Simulation summary

Formula & Space group & System & Method & Result \\
\hline
MgIn$_{2}$Bi & P4/mmm & neutral Bi-on-In antisite, periodic cell with 32 atoms & r²SCAN+D4+SOC & DOS within ~0.4 eV of E$_{F}$ 0.409 states/eV per atom \\
BaAuSn & P63/mmc & (11-20) surface, 7.0 Å film & r²SCAN & electron work function 3.34 eV \\
Zr2PtPdGa2 & P-6m2 & (11-20) surface, 8.9 Å film & HSE & DOS within ~0.2 eV of E$_{F}$ 0.630 states/eV per atom \\
ScAl$_{2}$In$_{3}$N$_{6}$ & P31m & - & GGA-PBEsol & B$_{0}$ 157 GPa \\